Computed values

perovskite KNiF3 [Pm-3m]
functional: hybrid DFT (HSE06)
remark: doubtful
calculated band gap: 0.0 eV
lab value: band gap 6.2 eV (cubic perovskite, approximate value)

BaSnS2 [P21/c]
functional: DFT (PBEsol)
energy of formation: -1.4 eV per atom

cadmium manganese chloride (CdMnCl4), two-dimensional crystal
functional: DFT (r2SCAN)
largest spin moment on one atom: 4.523 μB

trigonal indium aluminum phosphide (In2AlP3) [P3m1, trigonal]
functional: DFT (r2SCAN)
remark: doubtful: it includes the strain energy of another functional's geometry
energy of formation: -0.5 eV per atom

ordered Hf0.5Zr0.5Se2, two-dimensional crystal
functional: DFT (PBE)
remark: without LO-TO splitting
top optical phonon: 245 cm⁻¹

cubic intermetallic FePt [Pm-3m, cubic]
functional: DFT (PBE)
remark: not the ground state
net moment: 1.7 μB per atom
lab value: FePt (L1_0, P4/mmm): saturation moment per atom 1.7 μB (approximate value, magnetometry)

monoclinic Pt3PdGeSi3 [Pm, monoclinic]
functional: DFT (PBEsol)
shortest distance from Pt to its first shell of neighbours: 2.418 Å
longest distance from Pt to its first shell of neighbours: 2.970 Å

Cu
functional: DFT-LDA
density of states at the Fermi level: 0.289 states/eV per atom
mean Fermi velocity: 11.13 10⁵ m/s
shear modulus (Hill average): 64.40 GPa
Young's modulus (Hill average): 173.6 GPa
elastic constant C11: 234.5 GPa
elastic constant C12: 168.2 GPa
lab value: shear modulus 45 GPa (291 K), Young's modulus 120 GPa (fcc), C11 168 GPa (fcc, single crystal), C12 122.5 GPa (fcc, single crystal, listed beside 0 K calculations)